monoclinic SiGe (Pm), Ga_Si defect (site 3 of 6), substituted fraction x = 1/12
functional: PET-MAD-S 1.6 (machine-learned potential)
substitution energy: 0.12 eV

rhombohedral In3AlO6 (R3), Si_Al defect, substituted fraction x = 1/4
functional: DFT-PBEsol
remark: doubtful: it includes the strain energy of another functional's geometry
substitution energy: 1.48 eV

monoclinic Hf5ZrN6 (P2/m), O_N defect (site 2 of 4), substituted fraction x = 1/12
functional: MACE-MPA-0 (machine-learned potential)
substitution energy: -1.13 eV

rock-salt NaCl (Fm-3m), Se_Cl defect, substituted fraction x = 1/16
functional: PBE+D3
remark: doubtful: it includes the strain energy of another functional's geometry
substitution energy: 3.66 eV

trigonal ZrPCl (P3m1), Se_Cl defect, (0001)-oriented, in-plane biaxial strain of +2.4%, 1 of 9 sites doped
functional: DFT-r2SCAN
remark: doubtful: it includes the strain energy of another functional's geometry
substitution energy: 1.85 eV

orthorhombic HfTiC2 (Pmmn), Mn_Ti defect, substituted fraction x = 1/8
functional: PET-OMat-S (machine-learned potential)
substitution energy: 2.90 eV

Pt2SSe2Te (P3m1), As substituting for S, 1 in 4
functional: rev-vdW-DF2
substitution energy: 0.31 eV

monoclinic In5P3As2 (Cm), Sb_As defect (site 2 of 2), substituted fraction x = 1/6
functional: DFT-PBE
remark: doubtful: it includes the strain energy of another functional's geometry
substitution energy: 0.45 eV

beta-InSe, I_Se defect, substituted fraction x = 1/16
functional: PBE+D3(BJ)
remark: doubtful
substitution energy: 0.72 eV

monoclinic TaNbAl6 (C2/m), Zn_Al defect (next to 8 Al, 1 Nb and 3 Ta), substituted fraction x = 1/18
functional: MACE-MPA-0 (machine-learned potential)
substitution energy: 0.40 eV

trigonal NbMoS2Se2 (P3m1), As_Se defect (next to 3 Mo), substituted fraction x = 1/8
functional: rev-vdW-DF2
remark: doubtful: it includes the strain energy of another functional's geometry
substitution energy: 1.40 eV

rock-salt ZnO (Fm-3m), Cu_Zn defect, substituted fraction x = 1/16
functional: LAK
remark: doubtful: it includes the strain energy of another functional's geometry
substitution energy: 1.81 eV

cotunnite-type CaH2, Lu_Ca defect, substituted fraction x = 1/8
functional: DFT-PBEsol
substitution energy: 0.53 eV

Li2TaNbO6 (R3), Zn substituting for Li (site 1 of 2), 1 in 8
functional: PW91
remark: doubtful: it includes the strain energy of another functional's geometry
substitution energy: 2.88 eV

rhombohedral Mg2TiSiO6 (R3), Ga_Si defect, substituted fraction x = 1/4
functional: DFT-PBE
remark: doubtful: it includes the strain energy of another functional's geometry
substitution energy: 4.45 eV

hexagonal ScCu2N2Cl (P-6m2), Sr_Sc defect, substituted fraction x = 1/4
functional: DFT-PBEsol
substitution energy: 3.58 eV